Computed values

| compound | system | method | remark | result |
|---|---|---|---|---|
| substitutional Mn at an Al site of the coincidence interface joining Al-terminated θ-phase CuAl2(001) to Ta-terminated WC-structured TaN(0001) | substitution at the most open Al site, coverage one solute per 1.08 nm², 3 and 15 surface cells matched, relative rotation 15°, TaN strained 0.1% and -3.7% | r2SCAN meta-GGA | not checked against measurements; an idealized interface, with no sites tried inside the TaN | segregation energy from a substitutional site in bulk CuAl2 (negative if bound) -0.15 eV |
| Ge substituting for Cu at the (112)[1-10] symmetric tilt grain boundary in θ-CuAl2 | one solute atom per 0.83 nm² | RPBE | not checked against measurements | segregation energy from a substitutional site in bulk CuAl2 (negative if bound) (most stable site) -0.02 eV |